Simulation summary

TlHfS2F(010) surface (space group P21/m), 5.5 Å film by HSE12 (remark: doubtful: it includes the strain energy of another functional's geometry) -> surface energy per unit area 0.56 J/m2
FeNiCu2 (space group P4mm), (110) surface, 7.1 Å film by LDA (remark: doubtful: it includes the strain energy of another functional's geometry) -> surface energy per unit area 2.41 J/m2
YZrBi(100) surface (space group I4/mmm), 8.5 Å film by HSE03+SOC (remark: doubtful: it includes the strain energy of another functional's geometry) -> surface energy per unit area 1.27 J/m2
Au3In4Sn2 (space group I-4m2), (100) surface, 4.6 Å film by r2SCAN+SOC (remark: doubtful: it includes the strain energy of another functional's geometry) -> surface energy per unit area 0.63 J/m2
ScW(001) surface (space group P4/nmm), 15.0 Å film by GGA-PBEsol -> surface energy per unit area 0.83 J/m2
TiVO4(110) surface (space group I41md), 11.4 Å film by MACE-MPA-0 (machine-learned potential) -> surface energy per unit area 0.60 J/m2
HPN2(100) surface (space group P212121), 9.3 Å film by r²SCAN -> surface energy per unit area 2.24 J/m2
HfTi5In6(001) surface (space group Immm), 12.6 Å film by SevenNet-l3i5 (machine-learned potential) -> surface energy per unit area 1.09 J/m2
ordered Mg0.5Cd0.5S(100) surface (space group P-4m2), 10.2 Å film by GGA-PBEsol -> surface energy per unit area 0.53 J/m2
TiGa(001) surface (space group I41/amd), 9.6 Å film by CHGNet 0.3.0 (machine-learned potential) -> surface energy per unit area 1.13 J/m2
Zr4NbC4(001) surface (space group I4/m), 7.0 Å film by r²SCAN -> surface energy per unit area 1.73 J/m2
SrRhZnIn (space group R3m), (11-20) surface, 4.4 Å film by PET-OMAD-S (machine-learned potential) -> surface energy per unit area 0.81 J/m2